{"compound": "grossite CaAl4O7(100) covered by monoclinic Al2O3(100)", "method": "r2SCAN+rVV10 with HSE06 band edges", "valence band offset (film relative to the substrate) [eV]": 0.0485, "conduction band offset (film relative to the substrate) [eV]": 0.807}